[r²SCAN+rVV10] Pb2Cu(OH)2Cl3 (space group I41/acd, no. 142): Pb 6s orbital occupancy per atom = 1.9, barycentre of the filled part of the Pb 6s band referenced to the valence band edge Ev = -6.97 eV, Pb 6p orbital occupancy per atom = 1.0, barycentre of the filled part of the Pb 6p band referenced to the valence band edge Ev = -4.33 eV, Cu 3d orbital occupancy per atom = 9.8, barycentre of the filled part of the Cu 3d band referenced to the valence band edge Ev = -0.79 eV
[r²SCAN+rVV10] RaB2H6 (space group R3m, no. 160): calculated Eg^dir (with SOC) = 4.13 eV